rupture of the Si–N linkage of Si(NH₂)F₂-NHSiH₃, a molecular model of silicon nitride, by HF together with H₃PO₄ in aqueous medium, extra explicit H2O: 3, etchant: 1 mol/L, preassociated, mechanism: associative | ωB97M-V/SMD//B3LYP-D4 (remark: this method missed its lab check) | relative electronic energy of intermediate 4 (adduct, separated reactants = 0) -99.8 kJ mol⁻¹ | electronic energy of the fifth transition state relative to the separated reactants (Si-O forms) -100.4 kJ/mol | fifth-intermediate (adduct) electronic energy referenced to the reactants at infinite separation -172.5 kJ mol⁻¹ | electronic energy of the sixth transition state relative to the separated reactants (Si-N breaks and H transfer) -113.7 kJ/mol | ΔE_elec of the product complex vs. separated reactants -170.0 kJ mol⁻¹